DFT results

formula; system; method; O height above the topmost atoms of the clean surface [angstrom]; O displacement from the ideal lattice site [angstrom]; shortest d(O–Rh) [angstrom]; Bader charge on O [e]; max. host atom displacement [angstrom]
O_Rh defect 4.0 Å below the Rh(110) surface; O relaxes off the site; rev-vdW-DF2; -4.76; 0.97; 1.99; -0.75; 0.06